DFT results

According to r2SCAN+rVV10, a single Na atom on unsupported pristine monolayer hexagonal BN at 6% equibiaxial tensile strain (where it lands) has a Bader charge on the Na atom of 0.12 e, a site-projected moment of Na (Hirshfeld scheme) of 0.82 μ_B, a net spin magnetization of 1 μ_B, a d_min(Na–N) of 3.52 Å and a d_min(Na–B) of 3.80 Å.
According to r2SCAN, the Na_Ti defect in AlN₂Ti (I4₁/amd) (an ordered alloy) has a Bader charge on Na of 0.81 e, a μ(Na) of 0.0 μ_B, a defect relaxation volume of 2.6 Å3 and a d_min(Na-N) of 2.18 Å.
According to r2SCAN+rVV10, isolated Na atom on defective free-standing ML 1H-WSe₂ (one V_Se, upper Se sublayer) (where it lands from above) has a Bader charge on the Na atom of 0.87 e, a site-projected moment of Na (Hirshfeld scheme) of 0.01 μ_B, a net spin magnetization of 1 μ_B and a d_min(Na–W) of 3.29 Å.
At the r2SCAN+rVV10 level, one Na atom on free-standing monolayer 1T-HfS2 with two S vacancies, one in each face and as close as they can be (where it lands) shows a Bader charge on the Na atom of 0.88 e, a site-projected moment of Na (Hirshfeld scheme) of 0.04 μ_B, a net spin magnetization of 1 μ_B, a d_min(Na–S) of 2.90 Å and a d_min(Na–Hf) of 3.31 Å.